First-principles data

DFT (PBE) predicts that ordered Mo0.5W0.5O3 (Amm2) ((001)-plane biaxial strain: -0.8%) (remark: doubtful) has an orientationally averaged effective hole mass (harmonic average) of 1.617 m₀.

optB88-vdW predicts that a two-dimensional (2D) nanosheet of SnSSe (uniaxial Δa/a0 = +2.4% at fixed transverse dimensions, with a the shortest lattice vector) has an orientationally averaged effective hole mass (harmonic average) of 0.403 m₀, a strain energy Es of 4.486 meV per atom and a 2D uniaxial stress σ (positive in tension) of 1.372 N/m.

r2SCAN meta-GGA gives YSc2N3 (P-3m1) an orientationally averaged effective hole mass (harmonic average) of 0.363 m₀.

optB86b-vdW predicts that Sc3Ga3WO12 (R3) (keeping the In3Ga3WO12 lattice) has an orientationally averaged effective hole mass (harmonic average) of 2.683 m₀.

DFT (PBE) gives TlCl (F-43m) an orientationally averaged effective hole mass (harmonic average) of 1.732 m₀. In experiments on TlCl (Pm-3m), the hole mass is 0.58 m_e (along [100], polaron mass, X point, parallel to 100, cyclotron resonance).

DFT (PBE) gives ordered Ga0.8Al0.2N (I-4m2) ((100)-plane biaxial strain: -1.5%) an orientationally averaged effective hole mass (harmonic average) of 0.434 m₀, a strain energy Es of 6.571 meV per atom and an average in-plane normal stress (+ tensile, − compressive) of -6.033 GPa.

DFT (PBE) gives Gd2O2Se (P-3m1) (uniaxial strain ε = -3.6% along [0001]) an orientationally averaged effective hole mass (harmonic average) of 0.721 m₀, a largest atomic spin magnetic moment of 6.770 μ_B, a strain energy Es of 10.84 meV per atom and a uniaxial stress σ (positive in tension) of -5.086 GPa.

DFT (PBE) gives AlSc2InN4 (I4/mmm) an orientationally averaged effective hole mass (harmonic average) of 0.488 m₀.

DFT (PBE) predicts that a two-dimensional (2D) nanosheet of CdMnCl4 (in-plane uniaxial ε = +2%, ⊥ shortest lattice translation) (remark: doubtful) has an orientationally averaged effective hole mass (harmonic average) of 1.423 m₀.

rev-vdW-DF2 predicts that MgGeCS (Pmm2) (remark: doubtful) has an orientationally averaged effective hole mass (harmonic average) of 0.793 m₀.

DFT (PBE) predicts that Li2TaNbO6 (R-3) (+2.4% uniaxial strain along [1-100]) (remark: doubtful) has an orientationally averaged effective hole mass (harmonic average) of 1.924 m₀.

DFT (PBE) predicts that ordered Hf0.5Ti0.5O2 (Pmmm) (strained +4.5% in shear between [100] and [010]) has an orientationally averaged effective hole mass (harmonic average) of 2.455 m₀, a strain energy Es of 7.945 meV per atom and a τ of 4.812 GPa.

RPBE predicts that In2AlGaS6 (R3) has an orientationally averaged effective hole mass (harmonic average) of 0.690 m₀.

DFT (PBEsol) predicts that BeF2 (P6_222) (remark: doubtful) has an orientationally averaged effective hole mass (harmonic average) of 4.801 m₀.

AM05 gives n = 2 Ruddlesden–Popper Sr3Ti2O7 an orientationally averaged effective hole mass (harmonic average) of 1.374 m₀.

DFT (PBEsol) predicts that CaBaHfZrO6 (Pm) (uniaxial strain ε = +1% along [100]) (remark: doubtful) has an orientationally averaged effective hole mass (harmonic average) of 2.109 m₀.

DFT (PBEsol) predicts that cubic perovskite KPbBr3 has an orientationally averaged effective hole mass (harmonic average) of 0.132 m₀, a Voigt–Reuss–Hill shear modulus of 7.69 GPa, an E_Hill of 20.62 GPa, an elastic stiffness c11 of 52.69 GPa and an elastic stiffness c12 of 5.93 GPa.

GLLB-SC gives CdZnSn2O6 (R3) an orientationally averaged effective hole mass (harmonic average) of 3.433 m₀.

r2SCAN meta-GGA gives BaPbSn2O6 (P4/mmm) (uniaxially strained by +1% along [001], zero transverse strain) (remark: doubtful) an orientationally averaged effective hole mass (harmonic average) of 1.448 m₀.

optB88-vdW gives MgZnSi2O6 (Cm) (uniaxially strained by +2% along [010], zero transverse strain) (remark: doubtful) an orientationally averaged effective hole mass (harmonic average) of 2.422 m₀.

PW91 gives Ba2SrTi3O9 (Cmmm) (at a pressure of 10 GPa) (remark: doubtful) an orientationally averaged effective hole mass (harmonic average) of 1.108 m₀.

WC gives GeSnSeTe (R3m) an orientationally averaged effective hole mass (harmonic average) of 0.129 m₀.

DFT (PBEsol) predicts that MnZnS2 (Cm) (remark: doubtful) has an orientationally averaged effective hole mass (harmonic average) of 0.922 m₀.

RPBE+D3 gives ordered Mg0.5Zn0.5Se (P3m1) (uniaxially strained by +2.25% along [11-20], zero transverse strain) an orientationally averaged effective hole mass (harmonic average) of 0.382 m₀.

optB86b-vdW predicts that AgMg2GaSe4 (Pmn21) (+2.4% biaxial strain in the (010) plane) has an orientationally averaged effective hole mass (harmonic average) of 0.445 m₀.

r2SCAN meta-GGA gives CsKNb2O6 (P4/mmm) (remark: doubtful) an orientationally averaged effective hole mass (harmonic average) of 1.013 m₀.

r2SCAN meta-GGA gives SnO2 (P6_222) (at a pressure of 4 GPa) (remark: doubtful) an orientationally averaged effective hole mass (harmonic average) of 7.451 m₀.

DFT (PBE) predicts that a two-dimensional (2D) nanosheet of Hf2Zr2Se3S5 (both in-plane lattice constants changed by +1.5%) has an orientationally averaged effective hole mass (harmonic average) of 0.222 m₀, a strain energy Es of 4.316 meV per atom and a mean in-plane 2D stress (positive = tensile) of 1.234 N/m.

SCAN predicts that ordered PbS0.25Se0.75 (Pmmm) (remark: doubtful) has an orientationally averaged effective hole mass (harmonic average) of 0.119 m₀.

DFT (PBEsol) gives Zn7S5Se2 (I-4m2) (+1.12% shear strain between [001] and [100]) an orientationally averaged effective hole mass (harmonic average) of 0.346 m₀, a strain energy Es of 0.360 meV per atom and a τ of 0.508 GPa.

DFT (PBEsol) gives ZrP2S6 (Fdd2) ((100)-plane biaxial strain: -2.4%) an orientationally averaged effective hole mass (harmonic average) of 1.575 m₀, a strain energy Es of 3.702 meV per atom and an average in-plane normal stress (+ tensile, − compressive) of -0.856 GPa.

DFT (PBEsol) gives YSc2In2N5 (R-3m) an orientationally averaged effective hole mass (harmonic average) of 0.423 m₀, a Voigt–Reuss–Hill shear modulus of 106.2 GPa, an E_Hill of 268.3 GPa, an elastic stiffness c11 of 365.0 GPa and an elastic stiffness c12 of 113.7 GPa.